Computed values

AlB2 (space group P6/mmm), +3% uniaxial deformation along [11-20], cell otherwise fixed by HSE12s => density of states within about 0.2 eV of the Fermi level 0.106 states/eV per atom, energy relative to the unstrained cell 13.99 meV/atom, uniaxial stress, positive in tension 17.45 GPa
ScIn2Al2N5 (space group R3m), R3m-ordered, unlike-pair fraction 20% by DFT (PBEsol) => volume 13.2 Å³ per atom
KRb3Li4Te4 (space group I4mm), -1.5% (001) biaxial strain by N12 => mean electron mass 0.23 electron masses
Ga2AlAs3 (space group C222) by DFT (PBEsol) => shear modulus (Hill average) 41.78 GPa, Young's modulus (Hill average) 104.6 GPa, Poisson's ratio (Hill average) 0.252, Vickers hardness (empirical estimate) 6.309 GPa, longitudinal speed of sound in a polycrystal 5.149 km/s
TiTcNiAl (space group F-43m), at the lattice parameters of TiTcPtAl by PET-OMat-S (machine-learned potential) => bulk modulus 130 GPa
MnCo2Pd (space group P3m1) by DFT (PBEsol) => density of states within about 0.2 eV of the Fermi level 1.160 states/eV per atom, mean Fermi velocity 2.318 10⁵ m/s, spin polarisation near the Fermi level -48.19 %, largest spin moment on one atom 3.237 μB, orbital moment of the most magnetic element 0.005 μB
CrPt7 (space group Fm-3m) by DFT-LDA => net moment 0.42 μB per atom
InB3As4 (space group Cm) by rSCAN (remark: doubtful: it includes the strain energy of another functional's geometry) => energy of formation 0.28 eV per atom